Experiment gives ZnSe0.5Te0.5 (alloy, F-43m) a band gap of 2.12 eV. According to PBE+rVV10L, Zn2SeTe in #156 has a calculated direct gap Eg,dir of 0.426 eV.
According to PBE+D4, LiKTe2 in #194 (at 2 GPa) has a mean atomic volume of 31 A^3/atom.